Computed values

Al1 Au1 (P6̄m2), substitutional tin impurity at the aluminum site, 1 out of 12 by r²SCAN => lattice parameter a 3.965 Å, unit-cell edge length c 2.795 Å, ⟨d⟩ from the doped site to its 8 NNs 2.816 Å, volume change per atom 2.405 %
Cl3 Sn1 Tl1 (P1̄), substitutional indium impurity at the tin site, 1 out of 6 by rVV10 => lattice parameter a 4.221 Å, unit-cell parameter b 8.343 Å, unit-cell edge length c 8.685 Å, ⟨d⟩ from the doped site to its 5 NNs 2.748 Å, volume change per atom -0.308 %
alpha-SrGeP₂O₈, substitutional arsenic impurity at the phosphorus site, 1 out of 8 by HSE06 => lattice parameter a 16.45 Å, unit-cell parameter b 5.097 Å, unit-cell edge length c 7.975 Å, ⟨d⟩ from the doped site to its 4 NNs 1.673 Å, volume change per atom 0.971 %
Al2 Fe3 Si3 (P1̄), substitutional ruthenium impurity at the aluminum site (15-fold site), 1 out of 8 by r²SCAN => lattice parameter a 4.551 Å, unit-cell parameter b 6.263 Å, unit-cell edge length c 7.412 Å, ⟨d⟩ from the doped site to its 15 NNs 2.747 Å, volume change per atom 0.006 %